When a neutral Al vacancy (site 3 of 3) in ScGa3Al3N7 (Cm) (42-atom cell, from the pure elements) is calculated with r2SCAN+rVV10 (remark: doubtful: it includes the strain energy of another functional's geometry), the formation energy E_f is 9.4 eV.
When a neutral W vacancy (site 2 of 2) in Ta4W3Mo (Pmmm) (32-atom cell, from the pure elements) is calculated with PET-OMat-S (machine-learned potential), the formation energy E_f is 3.2 eV.
When neutral Cu_{i} in MnSb4Se7 (C2/m) (36-atom cell, from the pure elements) is calculated with r2SCAN+rVV10 (remark: not the ground state; doubtful: it includes the strain energy of another functional's geometry), the formation energy E_f is 0.7 eV.
When neutral Va_{Si} (next to 4 Si, 2 Ti and 2 Zr) in ordered Zr0.5Ti0.5CuSi2 (P4mm) (32-atom cell, from the pure elements) is calculated with MS-B86bl (remark: doubtful: it includes the strain energy of another functional's geometry), the formation energy E_f is 2.1 eV.